With DFT (LDA), we obtain for the (101) surface of CaRuP in P4/nmm (10.4 Å film) a DOS within ~0.2 eV of EF of 0.711 states/eV per atom. Calculations on an AuPd₈(1 0 0) slab in I4/mmm (film 8.3 angstroms in thickness) with WC yield a DOS within ~0.2 eV of EF of 2.124 states/eV per atom. Calculations on a (110) film of AgAuSc (thickness ~7 Å, Cu replacing the outermost Ag atoms) with AM05 yield a DOS within ~0.2 eV of EF of 0.694 states/eV per atom. Calculations on AuZn4Ga in P4/mmm with HISS yield a DOS within ~0.2 eV of EF of 0.166 states/eV per atom. With DFT-HSE06, we obtain for Ag8Cu in P-31m a DOS within ~0.2 eV of EF of 0.208 states/eV per atom. With HLE17, we obtain for a Ti₂Nb₃TaC₆(1 1 0) slab in C2/m (film 8.9 angstroms in thickness) a DOS within ~0.2 eV of EF of 0.343 states/eV per atom. With DFT-PBEsol, we obtain for a (110) film of NbO (about 10 Å thick, with Sb for the outermost Nb) a DOS within ~0.2 eV of EF of 0.537 states/eV per atom. Calculations on a (100) film of Tc₂P₃ (ca. 10 Å thick) with optB86b-vdW yield a DOS within ~0.2 eV of EF of 0.521 states/eV per atom. Calculations on the (110) surface of TiIrCoAl in P4mm (6.4 Å film) with DFT-HSE06 yield a DOS within ~0.2 eV of EF of 0.429 states/eV per atom. With DFT-HSE06, we obtain for an AgPdZr(11-20) slab in P6₃/mmc (film 4.7 angstroms in thickness) a DOS within ~0.2 eV of EF of 0.657 states/eV per atom. Calculations on the (11-20) surface of CoPd4Ni3 in P3m1 (3.9 Å film) with DFT-PBEsol yield a DOS within ~0.2 eV of EF of 1.662 states/eV per atom, a spin polarisation in the vicinity of the Fermi level of -57.50 % and a maximum spin magnetic moment on a single atom of 2.052 μ_B. Calculations on the (010) surface of GeSiC in Cm (8.3 Å film) with DFT-r2SCAN (remark: doubtful: the cell may not be fully relaxed) yield a DOS within ~0.2 eV of EF of 0.318 states/eV per atom. Calculations on Co₂NbSc in P4/mmm with DFT-r2SCAN yield a DOS within ~0.2 eV of EF of 0.553 states/eV per atom, a Fermi velocity averaged over the Fermi surface of 3.204 10⁵ m/s, a spin polarisation in the vicinity of the Fermi level of 67.95 % and a maximum spin magnetic moment on a single atom of 1.348 μ_B. Calculations on a ZnAg₄Sc₅(1 1 0) slab in P4/mmm (film 7.2 angstroms in thickness) with HISS yield a DOS within ~0.2 eV of EF of 0.702 states/eV per atom. With DFT-r2SCAN, we obtain for the (100) surface of Mg8Bi in I4/mmm (9.7 Å film) a DOS within ~0.2 eV of EF of 0.418 states/eV per atom. Calculations on a (100) film of WHfSi (ca. 10 Å thick) with MGGAC yield a DOS within ~0.2 eV of EF of 0.544 states/eV per atom. Calculations on a NiMgSi(0 1 0) slab in Pnma (film 11.9 angstroms in thickness) with r2SCAN+rVV10 yield a DOS within ~0.2 eV of EF of 0.394 states/eV per atom. With DFT-r2SCAN, we obtain for a (100) film of Zn₅Pd₂ (thickness ~13 Å, Mg replacing the outermost Zn atoms) a DOS within ~0.2 eV of EF of 0.345 states/eV per atom. With DFT-PBEsol, we obtain for a Sn₆MgBa₂(11-20) slab in P-3m1 (film 6.9 angstroms in thickness) a DOS within ~0.2 eV of EF of 0.628 states/eV per atom. Calculations on a ThSi2-type uranium disilicide(1 0 0) slab (film 3.8 angstroms in thickness) with r2SCAN+SOC yield a DOS within ~0.2 eV of EF of 2.683 states/eV per atom. With DFT-r2SCAN, we obtain for a ZnCuBa₂(10-10) slab in P6₃/mmc (film 3.9 angstroms in thickness) (remark: doubtful: the k-mesh, or the interpolation on it, may be too coarse) a DOS within ~0.2 eV of EF of 1.164 states/eV per atom. Calculations on a ZnPt₂Sc(10-10) slab in P6₃/mmc (film 11.1 angstroms in thickness) with DFT-r2SCAN yield a DOS within ~0.2 eV of EF of 0.453 states/eV per atom. With DFT-PBEsol, we obtain for a (100) film of Zn₂Rh₂Mg (roughly 14 angstroms thick, using the ordered phase's crystallographic axes, outermost zinc atoms replaced by aluminum) a DOS within ~0.2 eV of EF of 0.366 states/eV per atom. Calculations on a BiLa₂Te(1 1 0) slab in I4₁/amd (film 9.2 angstroms in thickness) with DFT-HSE06 yield a DOS within ~0.2 eV of EF of 0.485 states/eV per atom.